According to r²SCAN, ZnBe31O32 (space group P-4m2, No. 115) has a r2SCAN phonon thermal conductivity in the a direction at 300 K from Boltzmann transport theory of 76.86 W/(m K), a lattice thermal cond. κ_latt ∥ b (T = 300 K, r2SCAN, Boltzmann eq.) of 76.86 W/(m K), a phonon thermal conductivity along the c axis at 300 K from r2SCAN Boltzmann transport calculations of 161.49 W/(m K), a phonon mean free path at 50% cumulative lattice thermal conductivity at 300 K (BTE, r2SCAN) of 64.4 nm, an isotopically pure average lattice thermal conductivity at 300 K (r2SCAN, BTE) of 108.50 W/(m K) and a Γ_4ph/Γ_total of heat-carrying phonons at 300 K (r2SCAN, BTE) of 3.4 %.
According to r²SCAN+rVV10, PtI2 (space group R-3) has a r2SCAN phonon thermal conductivity in the a direction at 300 K from Boltzmann transport theory of 0.84 W/(m K), a lattice thermal cond. κ_latt ∥ b (T = 300 K, r2SCAN, Boltzmann eq.) of 0.84 W/(m K), a phonon thermal conductivity along the c axis at 300 K from r2SCAN Boltzmann transport calculations of 0.73 W/(m K), a phonon mean free path at 50% cumulative lattice thermal conductivity at 300 K (BTE, r2SCAN) of 54.6 nm, an isotopically pure average lattice thermal conductivity at 300 K (r2SCAN, BTE) of 0.81 W/(m K) and a Γ_4ph/Γ_total of heat-carrying phonons at 300 K (r2SCAN, BTE) of 12.2 %.
According to r²SCAN+rVV10, RhSiSe (space group Pbca, No. 61) has a r2SCAN phonon thermal conductivity in the a direction at 300 K from Boltzmann transport theory of 14.62 W/(m K), a lattice thermal cond. κ_latt ∥ b (T = 300 K, r2SCAN, Boltzmann eq.) of 23.69 W/(m K), a phonon thermal conductivity along the c axis at 300 K from r2SCAN Boltzmann transport calculations of 18.35 W/(m K), a phonon mean free path at 50% cumulative lattice thermal conductivity at 300 K (BTE, r2SCAN) of 99.8 nm, an isotopically pure average lattice thermal conductivity at 300 K (r2SCAN, BTE) of 19.77 W/(m K) and a Γ_4ph/Γ_total of heat-carrying phonons at 300 K (r2SCAN, BTE) of 2.1 %.
At the r²SCAN level, GaRuO4 (space group P21/c, No. 14) (remark: without scattering by spins) shows a r2SCAN phonon thermal conductivity in the a direction at 300 K from Boltzmann transport theory of 17.03 W/(m K), a lattice thermal cond. κ_latt ∥ b (T = 300 K, r2SCAN, Boltzmann eq.) of 14.96 W/(m K), a phonon thermal conductivity along the c axis at 300 K from r2SCAN Boltzmann transport calculations of 17.26 W/(m K), an isotopically pure average lattice thermal conductivity at 300 K (r2SCAN, BTE) of 17.24 W/(m K) and a LTC in the direction of easiest heat flow at 300 K from the phonon Boltzmann equation at the r2SCAN level of 20.36 W/(m K).
At the r²SCAN+rVV10 level, monoclinic As2Se3 shows a r2SCAN phonon thermal conductivity in the a direction at 300 K from Boltzmann transport theory of 1.75 W/(m K), a lattice thermal cond. κ_latt ∥ b (T = 300 K, r2SCAN, Boltzmann eq.) of 0.69 W/(m K), a phonon thermal conductivity along the c axis at 300 K from r2SCAN Boltzmann transport calculations of 3.19 W/(m K), a phonon mean free path at 50% cumulative lattice thermal conductivity at 300 K (BTE, r2SCAN) of 17.9 nm, an isotopically pure average lattice thermal conductivity at 300 K (r2SCAN, BTE) of 1.93 W/(m K) and a Γ_4ph/Γ_total of heat-carrying phonons at 300 K (r2SCAN, BTE) of 9.0 %. Experimentally, As2Se3 (phase not stated) has a thermal conductivity of 1.4 W/(m K) (298 K).
At the r²SCAN+rVV10 level, LiGa3SnP4 (space group R3m, No. 160) shows a r2SCAN phonon thermal conductivity in the a direction at 300 K from Boltzmann transport theory of 21.89 W/(m K), a lattice thermal cond. κ_latt ∥ b (T = 300 K, r2SCAN, Boltzmann eq.) of 21.89 W/(m K), a phonon thermal conductivity along the c axis at 300 K from r2SCAN Boltzmann transport calculations of 4.13 W/(m K), a phonon mean free path at 50% cumulative lattice thermal conductivity at 300 K (BTE, r2SCAN) of 121.0 nm, an isotopically pure average lattice thermal conductivity at 300 K (r2SCAN, BTE) of 17.02 W/(m K) and a Γ_4ph/Γ_total of heat-carrying phonons at 300 K (r2SCAN, BTE) of 9.4 %.
According to r²SCAN, Rb4KTlCd2Ga2Se8 (space group Pc, No. 7) has a r2SCAN phonon thermal conductivity in the a direction at 300 K from Boltzmann transport theory of 0.32 W/(m K), a lattice thermal cond. κ_latt ∥ b (T = 300 K, r2SCAN, Boltzmann eq.) of 0.21 W/(m K), a phonon thermal conductivity along the c axis at 300 K from r2SCAN Boltzmann transport calculations of 0.25 W/(m K), a phonon mean free path at 50% cumulative lattice thermal conductivity at 300 K (BTE, r2SCAN) of 4.8 nm, an isotopically pure average lattice thermal conductivity at 300 K (r2SCAN, BTE) of 0.26 W/(m K) and a Γ_4ph/Γ_total of heat-carrying phonons at 300 K (r2SCAN, BTE) of 17.4 %.
According to r²SCAN, AlSiCN (space group Pmc21) has a r2SCAN phonon thermal conductivity in the a direction at 300 K from Boltzmann transport theory of 280.24 W/(m K), a lattice thermal cond. κ_latt ∥ b (T = 300 K, r2SCAN, Boltzmann eq.) of 194.57 W/(m K), a phonon thermal conductivity along the c axis at 300 K from r2SCAN Boltzmann transport calculations of 225.66 W/(m K), a phonon mean free path at 50% cumulative lattice thermal conductivity at 300 K (BTE, r2SCAN) of 366.0 nm, an isotopically pure average lattice thermal conductivity at 300 K (r2SCAN, BTE) of 242.12 W/(m K) and a Γ_4ph/Γ_total of heat-carrying phonons at 300 K (r2SCAN, BTE) of 1.5 %.
At the r²SCAN+rVV10 level, Mg2CdSeS2 (space group Cmc21, No. 36) shows a r2SCAN phonon thermal conductivity in the a direction at 300 K from Boltzmann transport theory of 5.55 W/(m K), a lattice thermal cond. κ_latt ∥ b (T = 300 K, r2SCAN, Boltzmann eq.) of 6.27 W/(m K), a phonon thermal conductivity along the c axis at 300 K from r2SCAN Boltzmann transport calculations of 7.46 W/(m K), a phonon mean free path at 50% cumulative lattice thermal conductivity at 300 K (BTE, r2SCAN) of 137.5 nm, an isotopically pure average lattice thermal conductivity at 300 K (r2SCAN, BTE) of 6.58 W/(m K) and a Γ_4ph/Γ_total of heat-carrying phonons at 300 K (r2SCAN, BTE) of 13.6 %.
According to r²SCAN, AlAsO4 (space group P2/c) has a r2SCAN phonon thermal conductivity in the a direction at 300 K from Boltzmann transport theory of 26.78 W/(m K), a lattice thermal cond. κ_latt ∥ b (T = 300 K, r2SCAN, Boltzmann eq.) of 22.13 W/(m K), a phonon thermal conductivity along the c axis at 300 K from r2SCAN Boltzmann transport calculations of 29.33 W/(m K), a phonon mean free path at 50% cumulative lattice thermal conductivity at 300 K (BTE, r2SCAN) of 67.5 nm, an isotopically pure average lattice thermal conductivity at 300 K (r2SCAN, BTE) of 26.19 W/(m K) and a Γ_4ph/Γ_total of heat-carrying phonons at 300 K (r2SCAN, BTE) of 2.0 %.
At the r²SCAN+rVV10 level, Cs2SnGeTe4 (space group P21/c, No. 14) shows a r2SCAN phonon thermal conductivity in the a direction at 300 K from Boltzmann transport theory of 0.20 W/(m K), a lattice thermal cond. κ_latt ∥ b (T = 300 K, r2SCAN, Boltzmann eq.) of 0.23 W/(m K), a phonon thermal conductivity along the c axis at 300 K from r2SCAN Boltzmann transport calculations of 0.24 W/(m K), a phonon mean free path at 50% cumulative lattice thermal conductivity at 300 K (BTE, r2SCAN) of 7.9 nm, an isotopically pure average lattice thermal conductivity at 300 K (r2SCAN, BTE) of 0.22 W/(m K) and a Γ_4ph/Γ_total of heat-carrying phonons at 300 K (r2SCAN, BTE) of 16.9 %.
At the r²SCAN+rVV10 level, CuAu3Ga2Al2Te8 (space group P2) shows a r2SCAN phonon thermal conductivity in the a direction at 300 K from Boltzmann transport theory of 0.27 W/(m K), a lattice thermal cond. κ_latt ∥ b (T = 300 K, r2SCAN, Boltzmann eq.) of 0.92 W/(m K), a phonon thermal conductivity along the c axis at 300 K from r2SCAN Boltzmann transport calculations of 0.81 W/(m K), a phonon mean free path at 50% cumulative lattice thermal conductivity at 300 K (BTE, r2SCAN) of 12.6 nm, an isotopically pure average lattice thermal conductivity at 300 K (r2SCAN, BTE) of 0.67 W/(m K) and a Γ_4ph/Γ_total of heat-carrying phonons at 300 K (r2SCAN, BTE) of 24.1 %.